According to r²SCAN+rVV10, C9H16O5S in P2_1 has a hole mass (along b) of 18 m_e.
At the r²SCAN level, Pt5CuZn6 in Cmmm shows an energy of formation of -0.55 eV per atom.